DFT results

## Ca2SiCO6 (R32)
HSE06 results
calculated band gap: 5.58 eV